At the PBEsol level, ordered Cd0.5Hg0.5S (P3m1, #156) (-2% uniaxial deformation along [11-20]) shows an average transverse strain of 0.732 %.